First-principles data

Q: What does r2SCAN give for self-trapped holes (a peroxide at charge +2) in amorphous InGaZnO4 of low density (4.75 g/cm³) (on atoms within a few Å of an O site at the top of the valence band, originally bonded to Zn at 2.00 Å, Zn at 2.07 Å, Zn at 2.18 Å, In at 2.20 Å) (remark: a learned potential made the glass; not checked against measurements, and a related check on crystals missed; a single hole may be bound too weakly; one site in one model; the holes would rather be in the valence band)?
A: The (+2/+1) charge transition level below the CBM is 2.17 eV, the donor ionization energy (+1/0) is 1.61 eV, the (+2/+1) charge transition level above the VBM is -0.67 eV and the (+1/0) charge transition level above the VBM is -0.11 eV.